compound	functional	remark	activation barrier from reactants adsorbed at infinite separation [eV]
elementary step CH3C(CH2)CH3* + O* → CH3C(CH2)CH2* + OH* on Mo(110)	RPBE//rev-vdW-DF2	-	1.34
the reaction CH2C(O)O* + O* → CHC(O)O* + OH* on Rh(111)	RPBE//rev-vdW-DF2	-	1.76
elementary step CHC(O)O* + O* → CC(O)O* + OH* on Ru(10-15)	r2SCAN+rVV10//rev-vdW-DF2	the same calculation in rev-vdW-DF2 missed its lab check	1.83
elementary step BH3* + F* → BH2* + HF* on Ir(111)	optB88-vdW//rev-vdW-DF2	the same calculation in rev-vdW-DF2 missed its lab check	0.53